First-principles data

According to DFT (r2SCAN), a (101) slab of K8Pb2O7(O2) in P1, No. 1 has a surface energy per unit area of 0.35 J m-2.
According to DFT (r2SCAN), a (110) slab of MgRu2O6 in P42/mnm, No. 136 has a surface energy per unit area of 1.13 J m-2.
According to DFT-PBEsol, a (131) slab of YNi2Pd4 in Cmmm, No. 65 has a surface energy per unit area of 1.89 J m-2.
According to r²SCAN+rVV10, a (100) slab of BaHgSnTe4 in P4/nbm, No. 125 has a surface energy per unit area of 0.32 J m-2.
At the DFT (r2SCAN) level, a (100) slab of LaTcO2N in Pnma, No. 62 shows a surface energy per unit area of 1.34 J m-2.
According to r²SCAN+rVV10, the (11-20) surface of LiZn2ScS4 in P3m1 has a surface energy per unit area of 0.87 J m-2.
According to r²SCAN+rVV10, a (010) slab of NaHgBi in Pnma, No. 62 has a surface energy per unit area of 0.29 J m-2.
At the DFT (r2SCAN) level, a (02-21) slab of Ta6Ni7Sn7 in R3, No. 146 (nonmagnetic calculation) shows a surface energy per unit area of 1.93 J m-2.
According to DFT (r2SCAN), a (301) slab of thorium sesquiselenide in Pnma, No. 62 has a surface energy per unit area of 0.79 J m-2.
At the DFT (r2SCAN) level, a (001) slab of MnCoB in Pmma, No. 51 shows a surface energy per unit area of 2.82 J m-2.
According to r²SCAN+rVV10, a (0001) slab of AcAgCdSb2 in P3m1, No. 156 (remark: may be polar) has a surface energy per unit area of 0.60 J m-2.
According to DFT (r2SCAN), a (10-12) slab of LaMoN3 in P31c, No. 159 has a surface energy per unit area of 0.99 J m-2.
According to DFT (r2SCAN), a (10-11) slab of La2NiGa3 in P6/mmm, No. 191 (nonmagnetic calculation) (remark: perhaps lowered by a distortion) has a surface energy per unit area of 1.10 J m-2.
According to DFT (r2SCAN), a (130) slab of RbAlSiTe4 in I222, No. 23 has a surface energy per unit area of 0.16 J m-2.
According to r²SCAN+rVV10, a (010) slab of Ag2TeS3 in Cc, No. 9 has a surface energy per unit area of 0.46 J m-2.
According to r²SCAN+rVV10, a (10-10) slab of aluminum arsenate in P-62c, No. 190 has a surface energy per unit area of 0.08 J m-2.
At the DFT (r2SCAN) level, a (101) slab of Ba3SiSe5 in I4/mcm, No. 140 shows a surface energy per unit area of 0.45 J m-2.
At the DFT (r2SCAN) level, a (010) slab of GaTi2SbO8 in P2/c, No. 13 shows a surface energy per unit area of 1.29 J m-2.
At the DFT (r2SCAN) level, a (221) slab of LuCo4Ge2 in P42/mnm, No. 136 shows a surface energy per unit area of 1.66 J m-2.
At the DFT (r2SCAN) level, a (110) slab of V3Cr2GaSn2 in I4/m, No. 87 shows a surface energy per unit area of 1.35 J m-2.
At the r²SCAN+U+rVV10 level, a (100) slab of NaCu2VO4 in I-42m, No. 121 shows a surface energy per unit area of 0.83 J m-2.
At the r²SCAN+rVV10 level, the (11-20) surface of wurtzite MgTe in P63mc shows a surface energy per unit area of 0.44 J m-2.
At the DFT (r2SCAN) level, a (001) slab of Y9Fe4Ni2 in P-1, No. 2 shows a surface energy per unit area of 1.01 J m-2.
At the r²SCAN+rVV10 level, a (100) slab of Cs8O(N3)3(SeO4)F in P1, No. 1 (remark: perhaps lowered by a distortion) shows a surface energy per unit area of 0.24 J m-2.
According to r²SCAN+D4, a (01-18) slab of As2TeSe2 in R3m, No. 160 has a surface energy per unit area of 0.28 J m-2.
At the DFT (r2SCAN) level, a (102) slab of Nb4BeSi in P4/mcc, No. 124 shows a surface energy per unit area of 2.78 J m-2.
At the DFT (r2SCAN) level, a (02-21) slab of Hf2Nb2Mn6GaAl in R3m, No. 160 shows a surface energy per unit area of 2.19 J m-2.
At the DFT (r2SCAN) level, a (110) slab of Sc3ZrIr4BiSb3 in P-43m, No. 215 shows a surface energy per unit area of 1.36 J m-2.
According to DFT (r2SCAN), a (10-1) slab of aluminum phosphate in P2, No. 3 has a surface energy per unit area of 0.72 J m-2.
At the DFT (r2SCAN) level, the (10-12) surface of hexagonal MnPtGa in P63/mmc shows a surface energy per unit area of 1.33 J m-2.
According to DFT (r2SCAN), a (11-1) slab of Ta4Mn5CoAl2 in C2/m, No. 12 has a surface energy per unit area of 2.53 J m-2.
At the DFT (r2SCAN) level, the (310) surface of FeN in P42/mnm shows a surface energy per unit area of 1.69 J m-2.